We ran harmonic transition-state theory on optB88-vdW//rev-vdW-DF2 on the reaction Mo(C6H6)2* → Mo(C6H6)* + C6H6* on Mo(321) precovered with 10.8 NH per nm² (1.67 nm² cell) (remark: the same calculation in rev-vdW-DF2 missed its lab check on clean surfaces' barriers; an adsorbed state may be short-lived; it may split as it lands; a lower path may have been missed; may be too fast, as any rise to the separated fragments isn't counted) and found that its log10 of the forward rate constant in s⁻¹ (200 °C) is 1.2, its log10 of the forward rate constant in s⁻¹ (300 °C) is 3.1 and its log10 of the forward rate constant in s⁻¹ (400 °C) is 4.4.

We ran HSE06 on a phosphorus dopant on a carbon site neighboring a beryllium dopant on a silicon site (P_C–Be_Si) in 4H-SiC (P63mc, #186) (4H polytype, charge 0, spin 1/2, on the hexagonal site of Si and the quasi-cubic site of C, about C1 symmetry, nucleus: P with 1 Be at 2.12 Å and 3 Si at 2.16 to 2.17 Å, part of the defect and with the most spin) (remark: the isotropic part lacks core polarization) and found that its principal ³¹P hyperfine value (smallest in size) is 326 MHz, its principal ³¹P hyperfine value (middle in size) is 329 MHz and its principal ³¹P hyperfine value (largest in size) is 665 MHz.

We ran transition-state theory on PBEsol with r2SCAN+rVV10's prefactor on a lone cobalt adatom on a pseudomorphic Cu monolayer film on Ir(111) (remark: not checked against measurements; the added element's arrangement is assumed) and found that its rate per path of hopping in the easiest direction (25 °C) is 3.6e+10 s⁻¹ and its rate per path of hopping in the easiest direction (100 °C) is 8.4e+10 s⁻¹.

When hydrogen at an interstitial site neighboring a calcium dopant on a gallium site (H_i–Ca_Ga) in beta-Ga2O3 (on the Ga site with 6 O neighbours at a mean 2.00 Å, net spin 1 μB at charge +1 and 0 μB at charge 0) is calculated with r2SCAN (remark: one charge would lose its carrier to a band; such values missed their lab check), the effective phonon energy (charge +1, along the +1/0 configuration coordinate) is 26 meV, the relaxation energy (charge 0, from the geometry of charge +1) is 0.40 eV, the Huang Rhys factor (charge 0, from the geometry of charge +1) is 6.6, the effective phonon energy (charge 0, along the +1/0 configuration coordinate) is 37 meV and the emission width at 0 K (electron capture at charge +1) is 0.40 eV.

When Nb_4 on α-Al2O3(0001) with 15.3 μ-OH per nm² (hydroxylated surface) (lowest form found, unreacted with the surface) is calculated with rev-vdW-DF2 (remark: the same calculation in r2SCAN+rVV10 missed its lab check; rests on an intact structure that is metastable against reacting with the surface; the program warned about an electronic state), the binding energy per atom against free atoms (positive if bound) is 4.38 eV.

We ran LAK on r2SCAN geometries on an H atom (neighbours Ga at 1.59 Å (which has 4 O), Zn at 1.93 Å (3 O); nearest O at 2.69 and 2.77 Å) at an O vacancy holding one H (charge -1; as H on metal; the missing O was bonded to 1 In, 1 Ga and 1 Zn; nearest metals In at 1.6 Å, Zn at 1.9 Å, Ga at 2.1 Å, Ga at 3.1 Å and Ga at 3.3 Å) in amorphous In-Ga-Zn oxide (In:Ga:Zn = 1:2:1) (remark: such values missed their lab check, which had only other elements; a learned potential made the glass; it may ionize in a larger cell; metals trap two of the electrons, and in HSE06 such forms are almost never as stable as charge +1; includes a lasting rearrangement of the glass) and found that its quadrupole coupling C_Q of ²H is 0.076 MHz and its field-gradient asymmetry η is 0.17.

We ran PBEsol ΔSCF on r2SCAN+rVV10 geometries on a surface O atom (bonded to Si, and to Ge of the adsorbate; level with the adsorbate-free surface's top heavy atom; one of 2 alike) beside the adsorbed product of the step O-H* + O-GeCl3* → (O)2GeCl2* + HCl (earlier: GeCl4 binds at O-H and loses Cl as HCl) on am-SiO2 with a surface OH concentration of 4.1 per nm² (coverage 0.69 per nm²) (remark: its lab check passed, but had no case like this; one small patch, and a learned potential made the glass; the surface is metastable, as it has a lower form; the product may have lower forms) and found that its core-level O 1s binding energy (from the vacuum level of the adsorbate-free surface, calibrated to one measured line) is 538.11 eV and its core-level O 1s binding-energy shift (relative to the substrate's own line) is -0.06 eV.

When an yttrium dopant on a hafnium site neighboring an aluminum dopant on a hafnium site (Y_Hf–Al_Hf) in polar orthorhombic HfO2 (Pca21, #29) (charge -1, spin 1/2, about C1 symmetry, nucleus: O with 1 Al at 1.99 Å, 2 Hf at 2.06 to 2.19 Å and 1 O at 2.28 Å, 2.28 Å from the atom with the most spin) is calculated with HSE06 (remark: this charge is never the stable one; the electron may be partly the host's own), the net p spin on the atom (in its PAW sphere) is 0.224 electrons.

We ran rev-vdW-DF2 on AlH(CH3) on Al/Sc-terminated Al3Sc(111) with 5.2 preadsorbed I atoms/nm² (1.16 nm² cell) (remark: this method missed its lab check on clean surfaces; an adsorbed state may be short-lived) and found that its change in adsorption energy from the clean surface (positive if weaker) is 0.33 eV.

When the acid dissociation [Fe(CH2N5)(H2O)5]⁺ ⇌ [Fe(CH2N5)(OH)(H2O)4] + H⁺ in water (ligand, in any protonation state: 5-aminotetrazolate) is calculated with r2SCAN-D4/SMD//B3LYP-D4 with no outer waters and a literature proton hydration energy (remark: the same calculation in ωB97M-V/SMD missed its lab check; the method's mean absolute error on like measurements is 4.0 log units), the pKa at 25 °C is 9.6.

We ran r2SCAN-D4/SMD//B3LYP-D4 on the Si–Br bond-breaking reaction in water between H3PO4 and the Si(SiH3)3–Br cluster model of halogen-etched Si (3 further explicit waters, etchant at 1 mol/L, associative path) (remark: this method missed its lab check) and found that its Gibbs energy barrier at 25 °C (largest rise from the reactants or any minimum reached first) is 31.9 kJ/mol and its log10 of the Eyring rate per bond in s⁻¹ (25 °C, 1 mol/L of etchant) is 7.2.

When copper at an interstitial site (Cu_i) in B3 AlSb (charge +1) is calculated with PBEsol (remark: its small supercell probably lowers the symmetry; rough, as an atom is too loosely held to be harmonic), the on-site force constant of Cu (softest direction) is 0.8 eV/Å², the on-site force constant of Cu (intermediate direction) is 4.7 eV/Å² and the on-site force constant of Cu (stiffest direction) is 4.9 eV/Å².

We ran r2SCAN on HSE06 geometries on a tantalum dopant on a silicon site (Ta_Si) in zinc-blende Si0.5Ge0.5 (an ordered alloy, charge 0, spin 1/2, about D2d symmetry, nucleus: Si with 4 Ge at 2.39 to 2.41 Å, 3.97 Å from the atom with the most spin, mean of 8 alike) and found that its net spin on the atom (in its Voronoi cell) is 0.015 electrons.

We ran r2SCAN+rVV10 on one Kr atom in Ta2O5 with an amorphous structure (at one cell's bottleneck, in a ring of 6 Ta and 6 O atoms, centred 1.66 Å from the nearest atom of the undisturbed glass, closest contact Kr to O 2.50 Å, at the transition state) (remark: a learned potential made the glass; bonds of the glass change; one of the path's saddles is unconfirmed, so the barrier may be too low) and found that its Bader charge of Kr is 0.06 e, its largest displacement of an atom of the glass is 2.01 Å, its strain energy of the glass is 2.98 eV and its strain energy that stays once the gas is removed is 1.43 eV.

We ran HSE06 on Mo on Al's site in Al8SbAs7 (F-43m) (an ordered alloy, on the 16e site with 3 As + 1 Sb neighbours at a mean 2.49 Å) and found that its emission width at 300 K (hole capture at charge 0) is 0.26 eV.

We ran r2SCAN on CdTe (cadmium telluride) (F-43m, #216) (in uniaxial strain normal to (100), lateral lattice held) (remark: past the first instability in r2SCAN) and found that its distance between the Cd-Te neighbours that the load stretches most (at 27% tensile strain) is 3.114 Å, its distance between the Cd-Te neighbours that the load stretches most (at 30% tensile strain) is 3.147 Å, its distance between the Cd-Te neighbours that the load stretches most (at 33% tensile strain) is 3.181 Å, its distance between the Cd-Te neighbours that the load stretches most (at 36% tensile strain) is 3.215 Å, its distance between the Cd-Te neighbours that the load stretches most (at 39% tensile strain) is 3.249 Å and its distance between the Cd-Te neighbours that the load stretches most (at 42% tensile strain) is 3.283 Å.

When Mo45N30O25 as a non-crystalline solid (melt-quenched) is calculated with PBEsol (remark: a learned potential made the glass), the shortest distance from O to the nearest O is 2.33 Å, the shortest distance from O to the nearest N is 2.28 Å, the shortest distance from O to the nearest Mo is 1.78 Å, the shortest distance from N to the nearest N is 2.45 Å, the shortest distance from N to the nearest Mo is 1.82 Å and the shortest distance from Mo to the nearest Mo is 2.28 Å.

We ran HSE06 on a chromium dopant on a hafnium site (Cr_Hf) in ordered Hf0.5Zr0.5O2 (Pc, #7) (polar orthorhombic phase, Hf and Zr in alternate (001) planes, charge 0, spin 1, about C1 symmetry, nucleus: Cr with 6 O at 1.79 to 2.15 Å, part of the defect and with the most spin) (remark: not checked against measurements) and found that its quadrupole coupling eQVzz/h of ⁵³Cr is 25.8 MHz and its field-gradient asymmetry η is 0.75.

We ran RPBE on r2SCAN geometries on In on W's site in amorphous Ni55W45 (mean over sites) (remark: not checked against measurements; a learned potential made the glass; some hops end in hardly any well; only 1 site gave a value; sites were chosen for an easy hop of the host's atom) and found that its barrier to hop into a neighbouring W vacancy is 0.16 eV.

We ran r2SCAN on HSE06 geometries on C on O's site next to Mg on Zr's site in monoclinic ZrO2 (P21/c) (charge +1, spin 1/2, on the O site with 3 Zr at a mean 2.09 Å, about C1 symmetry, nucleus: Zr with 7 O at 2.05 to 2.30 Å, 3.0 Å from the atom with the most spin) (remark: this charge is never the stable one; the isotropic part is numerically unsure by about 3 MHz; the isotropic part lacks core polarization; in a test radical the isotropic part was over 25% off the all-electron value) and found that its isotropic ⁹¹Zr hyperfine coupling a is -23.2 MHz.

When an iridium dopant on a cadmium site (Ir_Cd) in wurtzite CdSe is calculated with DD-RSH-CAM (remark: spin-orbit coupling matters here, and is left out; less sure for a partly filled d or f shell; a charge may not be stable), the transition level above valence band (+2/+1) is 0.28 eV and the transition level below conduction band (+2/+1) is 1.82 eV.

When CuI (copper iodide) (F-43m, #216) (in tension along [100], other stresses relaxed) is calculated with r2SCAN, the volume change (at 15% tensile strain) is 3.4 %, the volume change (at 17.5% tensile strain) is 4.3 %, the volume change (at 20% tensile strain) is 5.0 %, the volume change (at 22.5% tensile strain) is 6.0 %, the volume change (at 25% tensile strain) is 6.9 % and the volume change (at 27.5% tensile strain) is 8.0 %.

When α-In2Se3-type Al2SSe2 QL, atomic order Se-Al-S-Al-Se (bottom first) (uniform polarization reversal at fixed lattice) is calculated with r2SCAN+rVV10 (remark: not checked against measurements), the switching barrier is 217.88 meV per 5-atom cell.

We ran r2SCAN on cleavage along the (010) plane of Mo2C (molybdenum carbide) (Pbcn, #60) (ζ-Fe2N-type structure, axes a < c < b, cut between atomic planes 1.54 Å apart, with Mo and C outermost on both sides) (remark: r2SCAN probably overstates the clean faces' magnetism) and found that its largest atomic magnetic moment (at a rigid opening of 1.9 Å) is 0.22 μB, its largest atomic magnetic moment (at a rigid opening of 2.6 Å) is 0.34 μB, its largest atomic magnetic moment (at a rigid opening of 3.6 Å) is 0.40 μB and its largest atomic magnetic moment (rigidly separated, far apart) is 0.48 μB.

We ran r2SCAN on an O atom (bonded to 4 Zn; 2.79 Å from the defect) at interstitial H (charge -1; as H on metal; nearest metals Zn at 1.6 Å, Zn at 1.9 Å, Zn at 2.1 Å, Zn at 3.0 Å and Zn at 3.1 Å) in amorphous In-Zn mixed oxide with a molar In-to-Zn ratio of 1:5 (remark: not checked against measurements; a learned potential made the glass; usually not the lowest form at this charge; without the cell's charged background, about 0.2 eV higher per unit of positive charge; with the core hole its sign may differ) and found that its initial-state O 1s binding-energy shift (relative to its element's mean in the defect-free film) is 0.09 eV and its initial-state O 1s binding-energy shift (relative to the same atom without the defect) is -0.25 eV.

We ran r2SCAN on an excess Ir atom in non-crystalline La2O3 (charge +1, mean over cells) (remark: not checked against measurements; a learned potential made the glass; the glass settles at the lowest site, which raises the barrier) and found that its barrier to migrate 10 Å from its lowest site is 4.11 eV.

When the Ge–H bond of the Ge cluster Ge(GeH3)3–H oxidized by aqueous H2O2 in the presence of HCl (3 further explicit waters, etchant at 1 mol/L, its parts already together, one-step oxidation) is calculated with ωB97M-V/SMD//B3LYP-D4 (remark: this method missed its lab check), the electronic energy of the reactant complex relative to the separated reactants is -25.1 kJ/mol, the electronic energy of the transition state relative to the separated reactants (Ge-O forms, H-O forms, Ge-H breaks and O-O breaks) is 74.2 kJ/mol and the electronic energy of the product complex relative to the separated reactants is -412.9 kJ/mol.

We ran r2SCAN on an In atom (bonded to 5 O; 3.39 Å from the defect) at an O vacancy holding one H (charge +1; as H on metal; the missing O was bonded to 2 In and 2 Zn; nearest metals Zn at 1.7 Å, Zn at 1.8 Å, In at 2.5 Å, In at 2.7 Å and Zn at 3.6 Å) in a-InGaZnO (In:Ga:Zn = 3:1:1) (remark: such values missed their lab check, which had only other elements; a learned potential made the glass) and found that its quadrupole coupling C_Q of ¹¹⁵In is -211 MHz and its field-gradient asymmetry η is 0.30.

We ran a mean-field microkinetic model on rev-vdW-DF2 (worse than guessing on published processes) on Co growth on Co(0001) by thermal ALD, half-cycle A: CoH(PF3)4, half-cycle B: H2O (doses: 10 Pa for 2 s then 100 Pa for 10 s, with 5 s purges) (remark: this model missed its lab check; may miss an oxide, with no Hubbard U; unlimited, CVD-like growth from an endless supply of gas, with solid Co3O4 favoured; not yet steady) and found that its net Co growth per cycle (100 °C) is 0.27 atoms/nm² and its net Co growth per cycle (200 °C) is 0.66 atoms/nm².

When interstitial O near the a-HfO2/a-InGa3Zn2O8 interface (4.1 Å into the amorphous HfO2 from interface 2, bonded to 2 Hf + 1 O at charge 0, bonded to 5 Hf at charge -2) is calculated with TASK (remark: one site in one model; a metastable level in HSE06; not converged with the cell's size; its depth differs with its charge; the same calculation in HSE06 missed its lab check), the transition level above valence band of amorphous InGa3Zn2O8 (-1/-2) is 0.23 eV.

We ran rev-vdW-DF2//r2SCAN+rVV10 on the reaction GaCl3(g) → GaCl2* + Cl* (dissociative adsorption; GaCl2 goes to the As atom and Cl to the Ga atom) at the two atoms of one dimer (bare Ga and bare As) on clean GaAs(001)-c(4×4)α (the dimer is the middle one of its block, 1.28 nm² cell) (remark: not checked against measurements) and found that its adsorption energy before reaction (negative if bound) is -1.24 eV and its reaction energy (from the separated reactants to the product) is -0.93 eV.

We ran rev-vdW-DF2 on F ligand detachment on Al-terminated NiAl(100) (Al(CH3CH(CH2)CH3)F → Al(CH3CH(CH2)CH3) + F, all species adsorbed) (remark: this method missed its lab check) and found that its activation barrier from the adsorbed reactant is 0.38 eV.